compound & theory & remark & result \\
\hline
loss of one O atom from adsorbed HCHO to the surface, forming CH$_2$* and O*, on Al-terminated RuAl(100) & rev-vdW-DF2 & not checked against measurements & energy of reaction with all species adsorbed separately -0.47 eV \\
CCCC* → 2 C2* on Rh(111) & harmonic transition-state theory on r2SCAN+rVV10//rev-vdW-DF2 & the same calculation in rev-vdW-DF2 missed its lab check on barriers; the slab's lower magnetic state isn't used & log10 k$_f$(200 °C) in s⁻¹ -3.4; log10 k$_f$(300 °C) in s⁻¹ -0.5; log10 k$_f$(400 °C) in s⁻¹ 1.5; log10(k$_{rev}$/s⁻¹) at 300 °C, per site at unit coverages 0.0 \\